Computed values

- Si3C2Ge(110) surface (C2221, no. 20), 9.1 Å film: PET-OMat-S (machine-learned potential) γ_surf 1.31 J m⁻²
- W5Mo(010) surface (Cmmm, no. 65), 4.5 Å film: r²SCAN+SOC (remark: doubtful: it includes the strain energy of another functional's geometry) γ_surf 3.31 J m⁻²